Computed values

| formula | system | method | remark | projectile depth at 70.7 fs [Å] | projectile depth at 94.7 fs [Å] | projectile depth at 118.7 fs [Å] |
|---|---|---|---|---|---|---|
| initially adsorbate-free p(2×2) asymmetric-dimer Si(100) slab with Cl added at an areal density of 10.2 nm⁻² | one impact of a neutral 15 eV Ar atom, incident along the normal, aimed at a point 0.1 Å from the highest Si atom, on a line that passes 1.85 Å from Cl 1.0 Å above the top and 0.10 Å from Si at the top, slab at 0 K, depths below the host's highest atom, negative above it | r2SCAN molecular dynamics | one trajectory, not a mean | -2.06 | -2.67 | -3.29 |